Simulation summary

compound	symmetry	system	theory	remark	electron affinity [eV]
yttrium scandium nitride YScN₂	I4₁/amd	(0 0 1) surface, 9.3 Å thick layer	HISS	-	2.29
RbLiWO4	I-4	(100) surface, 14.4 Å film	r2SCAN meta-GGA	-	2.20
lithium nickel oxide Li₂NiO₂	-	thin film exposing the (0001) face, thickness t ≈ 10 Å	HSE06 hybrid DFT	-	0.81
indium aluminum selenide InAlSe₃	-	neutral Se vacancy (next to 1 Al) in a sheet, supercell of 45 atoms	r2SCAN meta-GGA	doubtful	4.57
BaH₂TeO₂F₄	Pmn2₁	(1 0 0) surface, 12.3 Å thick layer	HISS	-	1.35
Rb₂Cd₂OSe₂	C2/m	(0 1 0) surface, 8.5 Å thick layer	r2SCAN meta-GGA	-	2.69
Cd₃Se₂Te	Fdd2	(0 1 0) surface, 19.8 Å thick layer	DFT (PBEsol)	-	4.59
GeSeTe	P2₁/m	2D form, 1L nanosheet	r2SCAN+rVV10	-	4.43
In₂SiS₂Se	P1̄	2D form, 2 layers thick	HSE06 hybrid DFT	-	2.78
YLuO3	R-3	(0001) surface, 14.9 Å film	HISS	-	0.77
gadolinium ruthenium oxide GdRuO₄	P2₁/c	(0 0 1) surface, 7.2 Å thick layer	r2SCAN meta-GGA	not the ground state; doubtful: the run may have ended in a false, metastable or unconverged electronic or spin state	4.59
GaB₂As₂Sb	Imm2	(1 0 0) surface, 3.5 Å thick layer	DFT (PBEsol)	-	3.92
MgPb₂SSe₂	P3m1	(112̄0) surface, 10.2 Å thick layer	HSE06 hybrid DFT	-	3.25
NbVO5	P4/nmm	(100) surface, 6.8 Å film	HSE06 hybrid DFT	-	4.66
SnSSe	-	Bi-on-S substitution in a sheet, 1/12 substitution	r2SCAN meta-GGA	doubtful	5.60
ScInS3	-	sheet	BLYP	-	4.32